Computed values

1. LiMgMn2GeAs (space group No. 99): r2SCAN meta-GGA formation energy ΔE_cp relative to the most competing phases 86 meV/atom, cohesive energy per atom 3.20 eV/atom